DFT results

[r²SCAN] Zr at the Ir/SiO2 coincidence phase boundary, (111) plane of Ir against the O-terminated (0001) plane of α-quartz SiO2, interfacial solute density of one atom per 0.83 nm², 13:4 surface cells in coincidence at 13.9°, SiO2 side strained by -0.4% and -0.4% (remark: not checked against measurements; an idealized interface, with no sites tried inside the SiO2; the partner has distorted; may depend strongly on the coverage; the fracture surfaces are metastable; the bare oxygen-rich face may have a lower form): free-surface segregation energy from a substitutional site in bulk Ir (negative if bound) (solute on the Ir fracture surface) = -0.76 eV
[r²SCAN] O at the Σ5 symmetric tilt grain boundary on the (310) plane with [001] tilt axis in fcc Ir, 1 solute atom per 0.94 nm² (remark: not checked against measurements): free-surface segregation energy from a substitutional site in bulk Ir (negative if bound) (solute left where the cleavage finds it) = -4.12 eV